Computed values

(0001)-oriented Sn₃Ta₂Hf₄C₄ surface (P6₃/mmc) / r2SCAN / surface energy 0.39 J/m2
In34WN36 (P3) / r2SCAN / shear modulus 54 GPa / Young's modulus 143 GPa
(1 1 2)-oriented Al₂ZrGe surface (I4/mmm) / r2SCAN / surface energy 1.09 J/m2
Be3ZnPo4 (P3m1) / DD-RSH-CAM with spin-orbit coupling / computed excess of the least direct gap over the band gap by DD-RSH-CAM 0.00 eV